product complex of the gas-phase ligand exchange Ni(tmeda)Cl2 + Al(CH3)3 → Ni(tmeda)(CH3)Cl + Al(CH3)2Cl, triplet; tmeda: tetramethylethylenediamine / ωB97X-V / chlorine–aluminum interatomic distance for the additional bond joining the reactants 2.27 Å / MBO of the extra Cl–Al bond between the two reactants 0.68 / q_Hirshfeld (first reactant fragment) 0.28 e / total spin population on the atoms of the first reactant 1.80